First-principles data

We ran PBE0-D3(BJ)//ωB97X-D3(BJ) on the pre-reaction complex of the gas-phase insertion MoCl₅ + SiHCl → Mo(SiHCl₂)Cl₄ (doublet) (remark: not checked against measurements) and found that its H − H(separated reactants) at 298 K is -138.3 kJ/mol. We ran rev-vdW-DF2//r2SCAN+rVV10 on the reaction N-SiMe(NMe2)2* + NH3 → N-SiMe(NH2)(NMe2)* + HNMe2 (co-reactant's ligand exchange; following N-H* + SiMe(NMe2)3 → N-SiMe(NMe2)2* + HNMe2; the grafted Si is bonded to one NH of the surface) on β-Si₃N₄(0001) slab with 6.0 NH₂ and 6.0 NH surface sites per nm² (1.50 nm² cell) (remark: r2SCAN+rVV10 missed its lab check on barriers) and found that its forward barrier from the adsorbed state is 1.61 eV, its barrier height measured from the separated reactants is 1.20 eV and its E(TS) − E(adsorbed products) is 1.50 eV. When an In atom (bonded to 6 O; 3.91 Å from the defect) at an O vacancy (charge +2; the missing O was bonded to 2 In and 2 Zn; nearest metals In at 2.4 Å, In at 2.4 Å, Zn at 2.6 Å, Zn at 3.4 Å and Zn at 3.5 Å) in amorphous indium gallium zinc oxide with an atomic ratio of In:Ga:Zn = 2:1:3 is calculated with r²SCAN (remark: not checked against measurements; a learned potential made the glass; without the cell's charged background, about 0.2 eV higher per unit of positive charge; with the core hole its sign may differ), the initial-state In 1s binding energy relative to the average for indium in the defect-free film is -0.07 eV and the In 1s binding energy shift in the initial-state approximation, relative to the same atom without the defect is 0.02 eV. When aluminum substituting for gallium paired with iron substituting for gallium in GaN (charge 0, spin 5/2, about C1 symmetry, nucleus: Fe with 4 N at 1.96 to 1.97 Å, part of the defect and with the most spin) is calculated with HSE06 (remark: transition-metal guests' couplings missed their lab check; the orbital term is left out, and may be large), the principal component of the ⁵⁷Fe hyperfine tensor (smallest in absolute value) is -15.4 MHz, the ⁵⁷Fe principal HFCC (middle of the three by magnitude) is -15.5 MHz, the largest-magnitude principal value of the ⁵⁷Fe hyperfine tensor is -15.5 MHz and the core spin-polarisation part of the isotropic HFCC a_iso of ⁵⁷Fe is -27.4 MHz. When beryllium substituting for magnesium paired with a vacant magnesium site in MgO (in the lowest form on its migration path) is calculated with HSE06 (remark: a rival form or path lies close; not checked against measurements), the lowest of the three principal elastic dipole components, charge -2, Fermi level pinned to the VBM (positive = lattice dilation) is -0.4 eV, the middle eigenvalue of the elastic dipole tensor, charge state -2, EF at the valence band maximum (positive for lattice expansion) is 1.0 eV and the highest principal component of the elastic dipole tensor, P_max (charge state -2, Fermi level at the valence band maximum, positive for expansion of the host) is 6.4 eV. We ran ωB97M-V//ωB97X-D3(BJ) on the gas-phase dissociation LaCp2H⁺ (rearranged) → LaCp2 + H⁺ (remark: not checked against measurements) and found that its E_diss at 0 K is 9.89 eV. We ran r2SCAN on HSE06 geometries on a hydrogen interstitial defect paired with a hydrogen interstitial defect in cubic Y₂O₃ (charge +1, spin 1/2, about C1 symmetry, nucleus: O with 4 Y at 2.26 to 2.33 Å and 1 H at 2.33 Å, 2.33 Å from the atom with the most spin) (remark: this charge is never the stable one; in a test radical the isotropic part was over 25% off the all-electron value) and found that its ¹⁷O A_iso is -28.9 MHz and its ¹⁷O anisotropic hfi parameter (A∥ − a)/2 is -17.4 MHz. When substitutional Re (Al site) at the 1/2⟨110⟩ dislocation of 60° character in Al in #225 (Burgers vector 1/2⟨110⟩, line along ⟨110⟩, glide plane (111), one defect per 8.5 Å of line) is calculated with r2SCAN on PBEsol geometries (remark: this method missed its lab check), the binding energy to the dislocation (positive = attractive) is 0.08 eV. We ran r2SCAN-D4/SMD//B3LYP-D4 on the aqueous oxidation of the Ge-Ge bond of GeH2(GeH3)-GeH3 (a cluster model of germanium) by HO2⁻ (6 further explicit waters, etchant at 1 mol/L, one-step oxidation) (remark: this method missed its lab check; ωB97M-V's barriers for Ge and SiGe are far above those from measured etch rates) and found that its ΔG‡ at 25 °C (maximum rise in G from the reactants or any prior minimum) is 85.3 kJ/mol and its log₁₀(k_TST/s⁻¹) per bond (25 °C, [etchant] = 1 M) is -2.1. We ran optB88-vdW//rev-vdW-DF2 on the reaction Ni(CH2CHCH2)(Cp)* → Ni(cyclo[CCHCHCHCH])(CH2CHCH2)* + H* on Ni/Si-terminated NiSi(010) (axes b < a < c) (remark: the same calculation in rev-vdW-DF2 missed its lab check; the barrier may be far too high, as the path may not begin at the reactant's lowest pose) and found that its barrier height from the adsorbed reactant to the transition state is 1.20 eV and its transition-state energy relative to the gas-phase reactant is -1.37 eV. We ran PBEsol on a (111) superlattice of perovskite BaTiO3 and CaTiO3 (3 and 1 cation planes in turn, stress-free, space group P1, pseudocubic axes a ≤ b ≤ c) (remark: not checked against measurements) and found that its lattice parameter along the a axis is 3.918 Å, its b is 3.927 Å, its c-axis length is 4.049 Å, its formula unit volume Vfu is 62.30 Å^3, its ⟨B–X–B⟩ angle (B = octahedral cation, X = bridging anion) is 170.9 deg and its max. cell-angle deviation from 90° is 0.3 deg. We ran LAK on r2SCAN geometries on an H atom (neighbours Ga at 1.59 Å (which has 3 O), Zn at 1.80 Å (5 O); nearest O at 2.50 and 2.60 Å) at interstitial H (charge -1; as H on metal; nearest metals Ga at 1.6 Å, Zn at 1.8 Å, Ga at 2.8 Å, Ga at 2.9 Å and In at 3.1 Å) in amorphous indium gallium zinc oxide with an atomic ratio of In:Ga:Zn = 1:4:1 (remark: such values missed their lab check, which had only other elements; a learned potential made the glass; usually not the lowest form at this charge; includes a lasting rearrangement of the glass) and found that its ²H quadrupole coupling constant C_Q is 0.096 MHz and its electric field gradient asymmetry parameter is 0.13. We ran HSE06 on iridium substituting for titanium in rutile (TiO₂) (charge +1, spin 1, about D2h symmetry, nucleus: Ir with 6 O at 1.91 to 1.97 Å, part of the defect and with the most spin) (remark: transition-metal guests' couplings missed their lab check; much of the isotropic part may be the PAW potential's error; the PAW potential made test molecules' isotropic parts too large; the orbital term is left out, and may be large; the isotropic part lacks core polarization; in a test radical the isotropic part was over 25% off the all-electron value) and found that its Fermi contact hyperfine coupling of ¹⁹³Ir is -78.5 MHz. We ran LAK ΔSCF on r2SCAN geometries on an In atom (with a share of the trapped electrons; neighbours O at 2.15, 2.21, 2.26, 2.41 and 2.58 Å; nearest metal Ga at 2.79 Å; 1.75 Å from the defect) at an O vacancy (charge 0; the missing O was bonded to 2 In and 1 Ga; nearest metals Ga at 1.5 Å, In at 1.8 Å, In at 2.3 Å, Ga at 3.4 Å and Ga at 3.4 Å) in amorphous In-Ga oxide (In:Ga = 1:2) (remark: not checked against measurements; a learned potential made the glass) and found that its In 3d core-level shift (CLS) from the mean In binding energy in the pristine film is -0.05 eV. We ran r2SCAN+rVV10 on Ge(111)-H surface (one H on each top Ge atom) at an adsorbed HCl coverage of 4.8 per nm² (1.25 nm² cell) (remark: a rebuilt layer, which a real surface needn't reach; from a provisional projection) and found that its mean ICOHP of the intact Ge–Ge back bonds before modification, for surface Ge bonded to 1 H of the added atoms is -5.26 eV and its average back-bond ICOHP to Ge after surface modification (unbroken bonds, surface Ge with 1 added H) is -5.32 eV. When an adatom of In on free-standing monolayer 1T-ZrS2 is calculated with r2SCAN+rVV10, the q at EF = E_VBM + Eg/2 is 1 e. When outdiffusion of atomic nitrogen at the aluminum/rhodium-terminated RhAl(110) surface (1.3 N atoms/nm², from its most stable site up to 2.15 Å deep to that on the surface) is calculated with r2SCAN+rVV10 + harmonic transition-state theory on rescaled rev-vdW-DF2 geometries and vibrations (remark: not checked against measurements), the log₁₀ rate constant (s⁻¹) at 200 °C is 9.2, the log₁₀ rate constant (s⁻¹) at 300 °C is 9.9 and the log₁₀ rate constant (s⁻¹) at 400 °C is 10.3. We ran r2SCAN on r2SCAN+rVV10 geometries on an O atom (bonded to C, and to Hf of the surface) of intact adsorbed acetic acid on fluorinated m-HfO₂(001) with 7.6 bridging F/nm² (coverage 0.95 per nm²) (remark: one of several forms of this termination; the surface is metastable, as it has a lower form) and found that its Bader atomic charge q(O) in the electronic ground state is -1.25 e, its atoms-in-molecules (AIM) charge on O with the core vacancy present and its charge counted is -0.72 e and its number of electrons gained by the adsorbate on core-hole formation from Bader analysis, which overestimates the charge transfer is 0.16. We ran PBEsol on r2SCAN geometries on an excess Zn atom in non-crystalline Ni₆₀Nb₄₀ (relaxed from the largest voids, mean over sites) (remark: the same calculation in r2SCAN missed its lab check; a learned potential made the glass; single hops understate the barrier to diffusion) and found that its lowest single-hop migration barrier is 1.25 eV. We ran HSE06 on r2SCAN geometries on an O atom (bonded to 4 In; 3.83 Å from the defect) at interstitial H (charge -1; as H on metal; nearest metals In at 1.7 Å, In at 1.8 Å, In at 2.7 Å, Zn at 3.4 Å and Zn at 3.6 Å) in amorphous ternary oxide containing indium and zinc in a mole ratio of 5 to 1 (remark: such values missed their lab check; a learned potential made the glass; usually not the lowest form at this charge) and found that its ¹⁷O quadrupole coupling C_Q (eQV_zz/h) is 2.72 MHz. When the reaction SiH₃CH₃* → SiH₂CH₃* + H* on Ru/Si-terminated CsCl-type RuSi(110) precovered with 14.4 Si per nm² (0.97 nm² cell) is calculated with r2SCAN+rVV10//rev-vdW-DF2 (remark: not checked against measurements; the surface itself rearranges), the surface reaction energy ΔE, each adsorbate in its own cell is -0.31 eV. When diffusion of interstitial tin in CaF₂ in #225 (path: the lowest for long-range travel, charge +2) is calculated with PBEsol (remark: depends on the cell's size; not checked against measurements), the E_mig is 2.50 eV. When MeCp-precovered Rh(111) (1.9 ligands/nm²) with adsorbed CH₂OH (1.57 nm² cell) is calculated with RPBE//rev-vdW-DF2 (remark: the same calculation in rev-vdW-DF2 missed its lab check on clean surfaces; the clean surface's cell may differ in width), the shift in adsorption energy vs. the clean surface (positive if weaker) is 0.22 eV. When a C atom (bonded to 2 H, N and C; C-N 1.45 Å, C-C 1.53 Å; one of 2 alike) of intact adsorbed SiH2(NEt2)2 on amorphous InGaZnO4 with 6.9 OH per nm² (coverage 0.43 per nm²) is calculated with HSE06 ΔSCF on r2SCAN+rVV10 geometries (remark: its lab check passed, but had no case like this; one small patch, and a learned potential made the glass; the surface is metastable, as it has a lower form; at best metastable, as a reacted form is lower; a bond of the surface opens), the BE(C 1s) relative to E_vac of the surface prior to adsorption (single-line experimental calibration) is 290.26 eV. We ran RPBE on r2SCAN geometries on calcium diffusion via vacancies in TiC in #225 (on Ti's site, paired with a vacancy of Ti) (remark: not checked against measurements) and found that its solute–vacancy binding energy (positive = attractive) is 1.55 eV. We ran optB88-vdW//rev-vdW-DF2 on the reaction Ru(CO)₄* + O* → Ru(CO)₃* + CO₂* on Ru(0001) precovered with 10.1 O per nm² (1.59 nm² cell) (remark: the same calculation in rev-vdW-DF2 missed its lab check on clean surfaces' barriers; a ligand is bound by another atom than usual; the barrier may be too high, as the path starts above the reactants' lowest state; the barrier may be too low, as DFT didn't follow the whole path; DFT didn't follow the whole path) and found that its reaction barrier referenced to the separately adsorbed reactants is 2.07 eV. We ran DD-PBE0 on HSE06 geometries on a beryllium interstitial defect in Si (charge +1, spin 1/2, about D3d symmetry, nucleus: Si with 4 Si at 2.35 to 2.36 Å, 5.24 Å from the atom with the most spin, mean of 12 alike) (remark: the isotropic part lacks core polarization) and found that its ²⁹Si Fermi contact term is -4.12 MHz and its anisotropic HF interaction constant b for ²⁹Si (defined by A∥ = a + 2b) is -0.62 MHz. We ran r²SCAN on F_O in amorphous Ga-Zn oxide (Ga:Zn = 1:1) (at an O site originally bonded to Ga at 1.85 Å, Ga at 1.89 Å, Zn at 2.12 Å, Zn at 2.25 Å) (remark: a learned potential made the glass; not checked against measurements; one site in one model) and found that its Fermi level, counted upwards from the conduction band minimum, at which the ion takes two electrons and parts into a neutral O vacancy and a distant ion (charge +1) is 0.48 eV. When (100) cleavage with B replacing N atoms at the fracture plane in TiN in #225 (2.79 B per nm² or 1 per 4 primitive cells of the plane, neutral cell, cut between atomic planes 2.12 Å apart, with Ti and N outermost on both sides) is calculated with r²SCAN (remark: not checked against measurements), the change in relaxed work of separation per B atom (bulk-to-surface segregation energy, negative if embrittling) is -0.03 eV, the relative shift of the relaxed separation work from the pure-crystal value is -0.4 % and the relaxed cleavage energy (sum over both faces) is 2.95 J/m². We ran r2SCAN with half a core hole on an O atom (neighbours Zn at 1.86 Å (which has 4 O), In at 2.08 Å (6 O), In at 2.14 Å (4 O); 2.7 Å from the defect) at an O vacancy (charge 0; the missing O was bonded to 2 In, 1 Ga and 1 Zn; nearest metals In at 1.4 Å, Ga at 1.7 Å, In at 2.5 Å, Zn at 2.6 Å and In at 3.5 Å) in amorphous In-Ga-Zn oxide (In:Ga:Zn = 10:1:1) (1 eV broadening, energy scale calibrated to ZnO's measured peak) (remark: not checked against measurements; a learned potential made the glass) and found that its absolute height of the 1st of 3 peaks in the oxygen K-edge absorption spectrum is 0.97 Mb, its peak absorption cross section at the oxygen K edge (2nd peak out of 3) is 0.95 Mb and its peak absorption cross section σ_peak at the oxygen K edge (3rd peak out of 3) is 0.77 Mb. When the reaction of H₃PO₄ with Ge(OH)–OGeOH (model compound for GeO) that cleaves the Ge–O linkage in aqueous solution (3 further explicit waters, etchant at 1 mol/L, associative path) is calculated with PBE0-D3(BJ)/SMD//B3LYP-D4 (remark: this method missed its lab check; the change with temperature is unreliable; counts from a minimum that may not be reached; rough, as its top isn't a saddle), the log₁₀(k_TST/s⁻¹) per bond (80 °C, [etchant] = 1 M) is 8.3 and the log₁₀(k_TST/s⁻¹) per bond (160 °C, [etchant] = 1 M) is 8.2. When an O atom (bonded to 2 In and 2 Zn; 3.67 Å from the defect) at an O vacancy (charge 0; the missing O was bonded to 2 In and 2 Zn; nearest metals Zn at 1.5 Å, In at 1.9 Å, In at 2.0 Å, Zn at 2.9 Å and Zn at 3.5 Å) in amorphous indium gallium zinc oxide with an atomic ratio of In:Ga:Zn = 5:1:3 is calculated with HSE06 on r2SCAN geometries (remark: such values missed their lab check; a learned potential made the glass; the structure isn't a minimum in HSE06; the sign means little, as η is near 1), the ¹⁷O quadrupole coupling C_Q (eQV_zz/h) is 2.08 MHz.